Simulation summary

gaseous Mn(CO)3⁻, triplet, anion of: tricarbonylmanganese
functional: PBE0-D3(BJ)//ωB97X-D3(BJ)
remark: the singlet is spin-contaminated, so the true gap may differ much; a ground state's spin is unsure
ΔE(triplet → singlet) excluding zero-point energy: 0.38 eV

gaseous RhMeCl2, name: dichloro(methyl)rhodium
functional: ωB97M-V//ωB97X-D3(BJ)
remark: a ground state's spin is unsure
ΔE(triplet → singlet) excluding zero-point energy: 0.07 eV

gaseous CoCp(CO)(NH3), name: ammine(carbonyl)(cyclopentadienyl)cobalt
functional: B2GP-PLYP-D3(BJ)//ωB97X-D3(BJ)
remark: a ground state's spin is unsure; spin-contaminated
ΔE(triplet → singlet) excluding zero-point energy: -1.28 eV

gaseous Nb(NEt2)3, name: tris(diethylamido)niobium
functional: B2GP-PLYP-D3(BJ)//ωB97X-D3(BJ)
remark: the singlet is spin-contaminated, so the true gap may differ much
ΔE(triplet → singlet) excluding zero-point energy: 0.24 eV

gaseous IrI4⁻, triplet, anion of: iridium tetraiodide
functional: B2GP-PLYP-D3(BJ)//ωB97X-D3(BJ)
remark: a ground state's spin is unsure
ΔE(triplet → singlet) excluding zero-point energy: -0.05 eV

gaseous WCl3Br2⁻, triplet, anion of: dibromotrichlorotungsten
functional: PBE0-D3(BJ)//ωB97X-D3(BJ)
remark: the singlet is spin-contaminated, so the true gap is probably about twice this
ΔE(triplet → singlet) excluding zero-point energy: 0.41 eV

gaseous C2F3⁺, triplet, cation of: trifluorovinyl radical
functional: r²SCAN-D4//ωB97X-D3(BJ)
remark: a ground state's spin is unsure
ΔE(triplet → singlet) excluding zero-point energy: 0.42 eV

gaseous TiCl2(NMe2)⁻, triplet, anion of: dichloro(dimethylamido)titanium
functional: r²SCAN-D4//ωB97X-D3(BJ)
remark: the singlet is spin-contaminated, so the true gap may differ much
ΔE(triplet → singlet) excluding zero-point energy: 0.16 eV

gaseous HfMe⁻, triplet, anion of: methylhafnium
functional: PBE0-D3(BJ)//ωB97X-D3(BJ)
remark: the singlet is spin-contaminated, so the true gap is probably about twice this; more diffuse functions might bind the anion more; the ion is at best metastable
ΔE(triplet → singlet) excluding zero-point energy: 0.15 eV

gaseous In(OH2)⁻, triplet, in loosely held pieces, anion of: aquaindium
functional: PBE0-D3(BJ)//ωB97X-D3(BJ)
remark: the singlet is spin-contaminated, so the true gap is probably about twice this
ΔE(triplet → singlet) excluding zero-point energy: 0.15 eV

gaseous MoCl(PMe3)2⁻, triplet, anion of: chlorobis(trimethylphosphine)molybdenum
functional: PBE0-D3(BJ)//ωB97X-D3(BJ)
remark: the singlet is spin-contaminated, so the true gap is probably about twice this
ΔE(triplet → singlet) excluding zero-point energy: 0.21 eV

gaseous WCl5(AsH3)⁻, triplet, anion of: (arsine)pentachlorotungsten
functional: B2GP-PLYP-D3(BJ)//ωB97X-D3(BJ)
remark: the singlet is spin-contaminated, so the true gap is probably about twice this
ΔE(triplet → singlet) excluding zero-point energy: 0.30 eV

gaseous GaO⁺, triplet, cation of: gallium monoxide
functional: ωB97M-V//ωB97X-D3(BJ)
remark: the singlet is spin-contaminated, so the true gap is probably about twice this
ΔE(triplet → singlet) excluding zero-point energy: 0.39 eV

gaseous MoCl4(OiPr)⁻, triplet, anion of: tetrachloro(isopropoxo)molybdenum
functional: PBE0-D3(BJ)//ωB97X-D3(BJ)
remark: the singlet is spin-contaminated, so the true gap is probably about twice this
ΔE(triplet → singlet) excluding zero-point energy: 0.35 eV

gaseous Ru(CO), name: carbonylruthenium
functional: PBE0-D3(BJ)//ωB97X-D3(BJ)
remark: the singlet is spin-contaminated, so the true gap is probably about twice this
ΔE(triplet → singlet) excluding zero-point energy: 0.34 eV

gaseous IrMeF2, name: difluoro(methyl)iridium
functional: ωB97M-V//ωB97X-D3(BJ)
remark: the singlet is spin-contaminated, so the true gap is probably about twice this
ΔE(triplet → singlet) excluding zero-point energy: 0.34 eV